Computed values

Sn substituting for Si at the (131) twin boundary in C54 TiSi2 (1.37 solute atoms per nm², with a the shortest axis and c the longest) was studied in r2SCAN meta-GGA (remark: not checked against measurements), where its segregation energy from the same sort of site in bulk TiSi2 (negative if bound) at the most stable site equals -0.11 eV.